{"formula": "BeLiAs", "sg": "P63mc", "xc": "PBEsol", "incompressibility [GPa]": 74}
{"formula": "Cu10CoNi", "sg": "I4/mmm", "xc": "PBEsol", "net spin moment [Bohr magnetons per atom]": 0.17}
{"formula": "Pt3Se4Te2", "sg": "P3m1", "case": "-0.8% uniaxial strain along [11-20]", "xc": "r2SCAN+D3(BJ)", "mean atomic volume [Å³/atom]": 21.9}
{"formula": "PbHf4Ge", "sg": "I422", "xc": "r2SCAN+SOC", "mean atomic volume [Å³/atom]": 21.0}
{"formula": "MgAgZn2", "sg": "P4/mmm", "xc": "HISS", "calculated Eg [eV]": 0.00}
{"formula": "BaSrC2O6", "sg": "P21/m", "xc": "HSE06", "mean atomic volume [Å³/atom]": 14.7}
{"formula": "GaLaSi2", "sg": "P-3m1", "case": "lattice parameters set to LaAlSi2 values", "xc": "HSE06", "calculated Eg [eV]": 0.00}
{"formula": "Mo3S3Se2Te", "sg": "Cm", "case": "+1.5% biaxial strain in the (001) plane, other dimensions held", "xc": "rVV10", "remark": "without LO-TO splitting", "ω_max(Γ) [cm⁻¹]": 391}